Computed values

| crystal | space group | theory | average QTAIM charge of Eu [e] | average QTAIM charge of Ge [e] | average QTAIM charge of B [e] | average QTAIM charge of O [e] |
|---|---|---|---|---|---|---|
| rhombohedral EuGe(BO$_{3}$)$_{2}$ | R$\bar{3}$ | r²SCAN | 1.69 | 2.62 | 2.42 | -1.52 |